Simulation summary

Compound & Space group & Case & Functional & Remark & Ionization energy [eV] & experiment \\
\hline
rhombohedral ordered PbSe$_{0.5}$Te$_{0.5}$ & No. 166 & (11$\bar{2}$0) slab, 8.9 Å thick film & DFT-PBE & - & 4.70 & - \\
monoclinic HfSSe & No. 11 & 2D sheet, number of layers: 3 & rSCAN & - & 6.20 & - \\
rock-salt cesium chloride & - & (110) slab, 4.9 Å thick film & PBEsol+D3(BJ) & - & 5.56 & CsCl (Pm-3m): ionisation energy 7.71 eV (photoelectric threshold) \\
orthorhombic chromium tantalate & No. 65 & (010) slab, 6.6 Å thick film & DFT-PBEsol & - & 5.00 & - \\
rhombohedral ordered GaP$_{0.6}$As$_{0.4}$ & No. 160 & (11$\bar{2}$0) slab, 7.9 Å thick film & DFT-PBE & - & 5.20 & - \\
wurtzite mercuric sulfide & No. 186 & (11$\bar{2}$0) slab, 10.4 Å thick film & DFT-PBE & doubtful: the cells may differ in a second way, such as a distortion that only some of them made, so their differences needn't come from the stated change & 5.37 & HgS (phase not stated): ionisation energy 5.9 eV (photoelectric threshold) \\
r-BN & R3m & sheet, 1 layer & rev-vdW-DF2 & - & 5.98 & - \\
tetragonal ordered Rb$_{0.5}$K$_{0.5}$Br$_{0.5}$I$_{0.5}$ & No. 123 & (110) slab, 3.5 Å thick film & DFT-PBE & - & 5.58 & - \\
chalcostibite copper antimony disulfide & - & (100) slab, 15.0 Å thick film & DFT-HSE06 & - & 5.62 & CuSbS2 (Pnma): ionisation energy 4.98 eV (surface cleaned in vacuo, no thermal treatment, Sb- and S-rich surface, XPS) \\
trigonal In$_3$P$_2$As & No. 156 & (11$\bar{2}$0) slab, 4.2 Å thick film & DFT (LDA) & - & 5.44 & - \\
tetragonal lithium silver chloride Li$_4$AgCl$_5$ & No. 139 & (100) slab, 3.7 Å thick film & DFT-PBE & - & 6.38 & - \\
orthorhombic Si$_3$Ge$_2$Sn & No. 44 & (100) slab, 4.1 Å layer with hydrogen surface passivation & DFT-PBE & - & 4.85 & - \\
α-quartz germania & No. 154 & (0001) slab, 7.7 Å thick film & DFT-HSE06 & - & 9.55 & - \\
tetragonal yttrium scandium indium nitride Y$_2$Sc$_2$InN$_5$ & No. 107 & (110) slab, 9.4 Å thick film & DFT-PBE & - & 3.16 & - \\
hexagonal ordered GaSe$_{0.5}$S$_{0.5}$ & No. 186 & 2D sheet, number of layers: 2 & LDA+SOC & doubtful & 5.65 & - \\
ilmenite-type LN & No. 148 & (10$\bar{1}$1) slab, 13.0 Å thick film & HSE06@PBE & - & 8.60 & - \\
trigonal lanthanum yttrium lutetium oxide La$_2$YLuO$_6$ & No. 156 & (11$\bar{2}$0) slab, 3.8 Å thick film & DFT-PBE & - & 4.33 & - \\
In2BAlN4 & I-4 & (100) surface, 11.4 Å film & PBE0+D4 & - & 5.69 & - \\
β-Ga2O3 & C2/m & (100) surface, 6.1 Å film & DFT-PBE & - & 7.05 & - \\
2H-tungsten telluride & - & 2D sheet, number of layers: 2 & DFT-PBE & - & 4.64 & - \\
SnS2 & - & neutral S-on-Sn antisite in a sheet, 36-atom cell & DFT-PBE & - & 6.76 & - \\
tetragonal silver gallium telluride & No. 122 & (110) slab, 11.1 Å thick film & DFT-HSE06 & - & 5.69 & - \\
GaAlN2 & Cm & (010) surface, 6.3 Å film & PBE+D3 & - & 5.77 & - \\
SnPtSeS3 & - & sheet & WC & doubtful & 5.82 & - \\
Janus SnSSe & P3m1 & sheet, 3 layers & HSE06@PBE & doubtful & 6.11 & - \\
monoclinic ordered Zr$_{0.5}$Ti$_{0.5}$O$_2$ & No. 4 & (001) slab, 15.4 Å thick film & DFT-PBE & - & 4.25 & - \\
osmium diselenide & - & (001) slab, roughly 9 angstroms thick & DFT-PBEsol & - & 4.82 & - \\
w-aluminum nitride & - & (10$\bar{1}$0) slab, 13.5 Å thick film & DFT-PBEsol & - & 5.73 & AlN (P63mc): ionisation energy 9.5 eV (air-exposed epitaxial film, unchanged after sputter and anneal, synchrotron ARUPS) \\
wurtzite aluminium phosphide & - & (11$\bar{2}$0) slab, 3.9 Å thick film & DFT-PBE & - & 5.98 & - \\
monoclinic Ga$_2$Al$_2$GeO$_8$ & No. 12 & (001) slab, 22.9 Å thick film & HSE06@PBE & - & 8.03 & - \\
monoclinic ordered W$_{0.75}$Mo$_{0.25}$S$_{1.75}$Te$_{0.25}$ & No. 8 & 2D sheet, number of layers: 2 & PBE0@PBE & doubtful & 5.25 & - \\
BiSb3S2Te4 & - & sheet & DFT (LDA) & - & 5.28 & - \\